Calculated properties

Pnma Co2Si(100) on P21/m HfSe3(10-1), fit 3 by r²SCAN+rVV10 => minimum atom–atom distance between film and substrate 2.25 Å, interfacial dipole energy -1.24 eV
hexagonal CuAlO2 (10-10)/Cu2ZnSnS4 (100) by r²SCAN+rVV10 => minimum atom–atom distance between film and substrate 2.05 Å